When cesium silver bismuth chloride (Cs2AgBiCl6) (I4/m) is calculated with hybrid DFT (HSE06), the computed Eg^dir is 3.994 eV.

We ran hybrid DFT (HSE06) on the (001) Ag5In2Sn2 surface (P-1) (11.2 Å film) and found that its electronic DOS in a window of about ±0.2 eV centered on the Fermi energy is 0.291 states/eV per atom.

We ran HSEsol+SOC on a (110)-oriented slab of GaGe2Bi (about 8 Å thick, with Sb for the outermost Bi) (remark: doubtful: this k-mesh is coarse for a metal) and found that its electron work function is 4.5 eV.

When 2H-gold is calculated with PBEsol+D3(BJ), the electronic DOS in a window of about ±0.2 eV centered on the Fermi energy is 0.309 states/eV per atom and the ⟨vF⟩ is 12.24 10⁵ m/s.

When the (0001) ScPd2In2 surface (P-3m1) (5.5 Å film) is calculated with DFT-PBEsol (remark: doubtful), the electronic DOS in a window of about ±0.2 eV centered on the Fermi energy is 0.501 states/eV per atom.

We ran DFT (r2SCAN) on the (010) LaTl5Te4 surface (C2/m) (4.6 Å film) and found that its computed Eg^dir is 1.746 eV.

When AlTiTaO6 (P42nm) is calculated with DFT-PBEsol, the formation energy from the elements is -3.1 eV/atom.

We ran hybrid DFT (HSE06) on Hf4In2BN (P-3m1) and found that its electronic DOS in a window of about ±0.2 eV centered on the Fermi energy is 0.279 states/eV per atom.